With ωB97M-V/SMD//B3LYP-D4, we obtain for the first intermediate in the aqueous oxidation of the Ge-H bond of GeF3-H by peracetic acid (3 further explicit waters, etchant at 1 mol/L, multistep oxidation; at this point: adduct) a WBI of the Ge–H bond to the leaving group of 0.88, a central Ge atomic charge (IAO) of 1.59 e, a net atomic charge of the leaving H from IAO population analysis of -0.11 e and a Ge-O Wiberg bond order (new bond) of 0.62.
With ωB97M-V/SMD//B3LYP-D4, we obtain for the transition state in the aqueous oxidation of the Ge-H bond of GeH(GeH3)2-H (a cluster model of germanium) by H2O2 with HF (3 further explicit waters, etchant at 1 mol/L, its parts already together, one-step oxidation; at this point: Ge-O forms, H-O forms, Ge-H breaks, O-O breaks and H transfer) (remark: probably too high, as this functional overestimates saddles with a long O-O bond) a WBI of the Ge–H bond to the leaving group of 0.66, a central Ge atomic charge (IAO) of 0.20 e, a net atomic charge of the leaving H from IAO population analysis of 0.02 e and a Wiberg index for the partially formed Ge-O bond of 0.12.
With ωB97M-V/SMD//B3LYP-D4, we obtain for the first transition state in the aqueous oxidation of the Ge-H bond of Ge(GeH3)2F-H (a cluster model of germanium) by H2O2 (3 further explicit waters, etchant at 1 mol/L, multistep oxidation; at this point: Ge-O forms and 2 H transfers) a WBI of the Ge–H bond to the leaving group of 0.92, a central Ge atomic charge (IAO) of 0.57 e, a net atomic charge of the leaving H from IAO population analysis of -0.10 e and a Wiberg index for the partially formed Ge-O bond of 0.42.
With ωB97M-V/SMD//B3LYP-D4, we obtain for the second transition state in the aqueous oxidation of the Ge-H bond of GeH(GeH3)F-H (a cluster model of germanium) by HO2⁻ (3 further explicit waters, etchant at 1 mol/L, multistep oxidation; at this point: H-O forms, Ge-H breaks and O-O breaks) (remark: probably too high, as this functional overestimates saddles with a long O-O bond) a WBI of the Ge–H bond to the leaving group of 0.54, a central Ge atomic charge (IAO) of 0.87 e and a net atomic charge of the leaving H from IAO population analysis of -0.09 e.